[HSE06-D3(BJ)//r²SCAN+rVV10] amorphous WO3, OH coverage 4.1 nm⁻² (native WOx model), reaction O-H* + Mo(NtBu)2(NMe2)2 → O-Mo(NtBu)(NHtBu)(NMe2)2* (Mo(NtBu)2(NMe2)2 = bis(tert-butylimido)bis(dimethylamido)molybdenum), 1.46 nm² supercell (remark: not checked against measurements; one patch of a glass that a learned potential made): final-state energy with products adsorbed, relative to reactants at infinite separation = -2.03 eV
[r²SCAN+rVV10//rev-vdW-DF2] the reaction IrF2* + H* → IrF* + HF* on Si-terminated IrSi(011) (axes b < a < c) (remark: this method puts whole depositions too far uphill): reaction energy with each species adsorbed separately = -0.03 eV
[HSE06-D3(BJ)//r²SCAN+rVV10] otherwise bare Si0.75Ge0.25(001)-2×1 surface, biaxially strained by −1.0% to match the in-plane lattice of Si, reaction Cl* + H* → HCl(g) (recombinative desorption) at the two atoms of one dimer (Ge-Cl and Ge-H), 2.36 nm² surface cell (remark: not checked against measurements; one random arrangement of the alloy): reaction energy with products at infinite separation = 1.89 eV, reaction energy to the adsorbed products, before desorption = 1.55 eV, E_des of the gaseous product = 0.34 eV
[optB88-vdW//rev-vdW-DF2] reaction Mo(C6H6)2* → Mo(cyclo[CCHCHCHCHCH])(C6H6)* + H* on Mo(110) precovered with 11.4 O per nm², surface cell area 1.75 nm² (remark: this method puts whole depositions too far uphill; includes a transfer of charge that depends on the cell, and is probably overstated; the layer rearranges into a higher form than its reference, and a lower one may exist; the layer has a lower arrangement that the search missed): reaction energy with each species adsorbed separately = -1.15 eV
[r²SCAN+rVV10//rev-vdW-DF2] the reaction Al(CH3)F* → Al(CH3)* + F* on Al/Co-terminated CoAl(110) (remark: this method puts whole depositions too far uphill; the slab's lower magnetic state isn't used): reaction energy with each species adsorbed separately = 0.39 eV
[RPBE//rev-vdW-DF2] conversion of one adsorbed C2H4 to 2 adsorbed CH2 species on Ru/Si-terminated, (110)-oriented RuSi with the CsCl crystal structure (remark: not checked against measurements): reaction energy with each species adsorbed separately = 1.53 eV
[optB88-vdW//rev-vdW-DF2] reaction Ru(tmm)(CO)3* + O* → Ru(tmm)(CO)2* + CO2* on Ru(10-11), tmm: trimethylenemethane (remark: this method puts whole depositions too far uphill): reaction energy with each species adsorbed separately = 0.39 eV
[RPBE//r²SCAN+rVV10] otherwise hydrogen-terminated Si(001) 2x1 surface, reaction GeH3* + H* → GeH2* + H2(g) (elimination from an adsorbed fragment; the group's H leaves with the other site's H) at the two atoms of one dimer (Ge-GeH3 and Ge-H), 2.36 nm² surface cell (remark: not checked against measurements; the path's product lies well above the lowest): reaction energy with products at infinite separation = 1.84 eV, reaction energy to the adsorbed products, before desorption = 1.83 eV, E_des of the gaseous product = 0.01 eV
[HSE06-D3(BJ)//r²SCAN+rVV10] adsorbate-free Ge(001)-(2×1), reaction As (second layer) + Ge (top layer) → As (top layer) + Ge (second layer) (direct exchange between the top two layers; the two bonded atoms swap places directly, with no adatom or vacancy to help), 2.56 nm² surface cell (remark: not checked against measurements; its electronic state is in doubt): reaction energy = -0.48 eV
[RPBE//rev-vdW-DF2] the reaction SiI3N(CH3)2* → SiI2N(CH3)2* + I* on Si-terminated hexagonal MoSi2(10-11) (remark: not checked against measurements; the surface itself rearranges): reaction energy with each species adsorbed separately = -0.75 eV
[rev-vdW-DF2] the reaction Al(C2H5)2(EtCp)* → Al(C2H5)(EtCp)* + C2H5* on Al-terminated RuAl(100) (remark: this method puts whole depositions too far uphill): reaction energy with each species adsorbed separately = 0.02 eV
[ωB97M-V//r²SCAN+rVV10] a-HfO2 (6.7 OH/nm²), reaction O-H* + HfCp(NMe2)3 → O-Hf(C5H5)(NMe2)2* + HNMe2 (HfCp(NMe2)3 = (cyclopentadienyl)tris(dimethylamido)hafnium) at a full inhibitor layer of butanethiol (bound by BuSH + OH* → C4H9S* + H2O; 3.3 per nm²), less one molecule per cell,, 1.19 nm² supercell (remark: not checked against measurements; one patch of a glass that a learned potential made; the separated products may be too high): ΔEr for non-interacting reactants going to non-interacting products = -1.57 eV
[rev-vdW-DF2//r²SCAN+rVV10] a-Al2O3 (7.2 OH/nm²), reaction O-H* + AlMe2(OiPr) → O-AlMe2* + iPrOH (AlMe2(OiPr) = isopropoxodimethylaluminium) at a full inhibitor layer of (dimethylamino)trimethylsilane (bound by SiMe3(NMe2) + H* → SiC3H9* + C2H7N; 2.7 per nm²), 1.11 nm² supercell (remark: not checked against measurements; one patch of a glass that a learned potential made; the slab has a lower form): final-state energy with products adsorbed, relative to reactants at infinite separation = -0.96 eV, ΔEr for non-interacting reactants going to non-interacting products = -0.18 eV
[rev-vdW-DF2] MoF6_ads → MoF5_ads + F_ads on silicon-terminated Mo3Si(110) (remark: this method puts whole depositions too far uphill): reaction energy with each species adsorbed separately = -1.30 eV
[r²SCAN on r²SCAN+rVV10 geometries] Ta3N5 (amorphous), reaction Ta-N + HF → Ta-F + H-N of one molecule with one Ta-N bond, scission of a representative 2.07 Å bond, with 5 N around the attacked tantalum and 3 Ta around the leaving nitrogen, whose other bonds lie 103° and 121° from it (remark: the same calculation in r2SCAN+rVV10 missed its lab check on reaction energies; a learned potential made the glass; other bonds change too; the search is unsure in glasses with a metal; the molecule splits at another bond first; the attacked bond doesn't fully break): reaction energy relative to the gas-phase molecule and the pristine glass (negative = exothermic) = -0.48 eV
[RPBE//rev-vdW-DF2] O-transfer step from adsorbed CHCHO to the Pt(111) surface, CHCHO* → C2H2* + O* (remark: not checked against measurements): reaction energy with each species adsorbed separately = 0.63 eV
[ωB97M-V//r²SCAN+rVV10] non-crystalline Si3N4 with 4.3 surface NH2 and 4.3 surface NH per square nanometer, reaction N-H* + Hf(NMe2)4 → N-Hf(NMe2)3* + HNMe2 (Hf(NMe2)4 = tetrakis(dimethylamido)hafnium) at a full inhibitor layer of butanoic acid (bound by nPrCOOH + NH2* → C4H7O2* + NH3; 4.3 per nm²), less one molecule per cell,, 1.16 nm² supercell (remark: not checked against measurements; its edge-sharing tetrahedra may be unusually reactive; one patch of a glass that a learned potential made; the separated products may be too high; the slab has a lower form): ΔEr for non-interacting reactants going to non-interacting products = 0.85 eV
[RPBE//rev-vdW-DF2] the reaction SiBr3N(CH3)2* → N(CH3)2* + SiBr3* on Si-terminated TiSi(210) (axes b < c < a) (remark: not checked against measurements): reaction energy with each species adsorbed separately = -0.76 eV
[optB88-vdW//rev-vdW-DF2] splitting of CH3N(CH)NH2* into co-products CH3NCH* and NH2* on the (111) face of rhodium (remark: not checked against measurements): reaction energy with each species adsorbed separately = -1.32 eV
[r²SCAN+rVV10//rev-vdW-DF2] SiCl3I_ads → SiCl3_ads + I_ads on silicon-terminated NbSi2(10-12) (remark: not checked against measurements): reaction energy with each species adsorbed separately = -1.39 eV
[RPBE//rev-vdW-DF2] the reaction Ta(CH2)(CH3)* → Ta(CH3)* + CH2* on Al-terminated Al3Ta(110) (remark: this method puts whole depositions too far uphill): reaction energy with each species adsorbed separately = 0.70 eV
[rev-vdW-DF2] the reaction Ir(cod)(Cp)* → Ir(cyclo[CCH2CH2CHCHCH2CH2CH])(Cp)* + H* on Ir(211), cod: 1,5-cyclooctadiene (remark: this method puts whole depositions too far uphill): reaction energy with each species adsorbed separately = -3.20 eV
[ωB97M-V//r²SCAN+rVV10] clean (10-10) facet of wurtzite-phase ZnO, reaction HfCl3* → HfCl2* + Cl* (further dissociation; following HfCl4 → HfCl3* + Cl*; the grafted Hf is bonded to three O of the surface), 1.34 nm² surface cell (remark: not checked against measurements): reaction energy = -0.44 eV, best-site reaction energy to the product, among the sites sampled = -1.99 eV
[RPBE//rev-vdW-DF2] the reaction PtF6* → PtF5* + F* on Si-terminated PtSi(011) (axes b < a < c) (remark: this method puts whole depositions too far uphill): reaction energy with each species adsorbed separately = -2.30 eV
[RPBE//rev-vdW-DF2] splitting of surface-bound MoO2(NH2)Cl into surface-bound MoO2(NH2) and one chlorine adatom on the (001) face of beta-Mo2N terminated by molybdenum and nitrogen (remark: this method puts whole depositions too far uphill): reaction energy with each species adsorbed separately = 0.44 eV
[optB88-vdW//rev-vdW-DF2] reaction W(N(CH3)2)* → W(CH3NCH2)* + H* on W(110) (remark: this method puts whole depositions too far uphill): reaction energy with each species adsorbed separately = -0.58 eV
[ωB97M-V//r²SCAN+rVV10] methylated amorphous SiO2 as a model for SiOCH, with 2.8 Si–CH3 nm⁻² and 1.4 OH nm⁻², reaction O-H* + Ru(EtCp)(NC4H4) → O-Ru(EtCp)* + pyrrole (Ru(EtCp)(NC4H4) = (ethylcyclopentadienyl)(pyrrolyl)ruthenium) at a full inhibitor layer of bis(dimethylamino)dimethylsilane (bound by SiMe2(NMe2)2 + H* → SiC4H12N* + C2H7N; 0.7 per nm²), 1.45 nm² supercell (remark: not checked against measurements; one patch of a glass that a learned potential made; the slab may have a lower form): final-state energy with products adsorbed, relative to reactants at infinite separation = 0.59 eV, ΔEr for non-interacting reactants going to non-interacting products = 1.34 eV
[RPBE//rev-vdW-DF2] splitting of CH3C(CH3)(O)NC(CH3)N* into co-products CH3C(CH3)O* and CH3C(N)N* on the (111) face of copper (remark: not checked against measurements): reaction energy with each species adsorbed separately = 0.59 eV
[RPBE//rev-vdW-DF2] elementary step cyclo[C(CHCH2)CHCHCHCH]* → cyclo[C(CHCH)CHCHCHCH]* + H* on the Ni(111) surface (remark: not checked against measurements): reaction energy with each species adsorbed separately = 0.09 eV
[r²SCAN+rVV10] H-covered 4H-SiC(000-1) with bilayer steps, apart from the reacting sites, reaction H2O(g) → OH* + H* (dissociative adsorption; OH goes to the Si atom and H to the C atom) at an atom of a step's edge and the lower terrace's nearest (bare Si and bare C), 2.62 nm² surface cell (remark: not checked against measurements): energy change on going from the separated reactants to the product = -4.51 eV
[rev-vdW-DF2] reaction EtCpH* → (EtCp)* + H* on Co/Si-terminated CoSi2(110), EtCpH: 1-ethylcyclopentadiene (remark: not checked against measurements): reaction energy with each species adsorbed separately = 0.28 eV
[r²SCAN+rVV10//rev-vdW-DF2] CH2CHC* dissociation to CHCHC* + H* on the TiN(100) surface exposing both N and Ti (remark: not checked against measurements): reaction energy with each species adsorbed separately = 0.91 eV